First-principles data

compound & symmetry & method & remark & result \\
\hline
GdNiZn & P-62m & r2SCAN & the magnetic order is undecided & net magnetic moment 0.0 μB per atom \\
Heusler InAu$_2$Ce & - & r2SCAN & - & bulk modulus 85 GPa \\